Computed values

zinc oxide, Fe_Zn defect, charge +1, spin 5/2, about C3v symmetry, nucleus: Zn with 4 O at 1.95 to 2.04 Å, 3.24 Å from the atom with the most spin, mean of 3 alike by r2SCAN on HSE06 geometries (remark: the isotropic part lacks core polarization) -> isotropic ⁶⁷Zn hyperfine coupling a 0.44 MHz, axial ⁶⁷Zn hyperfine coupling b (A∥ = a + 2b) 0.22 MHz
InGaZnO₄ (indium gallium zinc oxide) in #10, technetium substitutional on gallium, Ga and Zn ordered in rows, charge +2, spin 1, about Cs symmetry, nucleus: Zn with 4 O at 1.93 to 2.05 Å, 3.29 Å from the atom with the most spin, mean of 2 alike by DD-PBE0 on HSE06 geometries (remark: the isotropic part lacks core polarization) -> isotropic ⁶⁷Zn hyperfine coupling a 3.72 MHz, axial ⁶⁷Zn hyperfine coupling b (A∥ = a + 2b) 0.24 MHz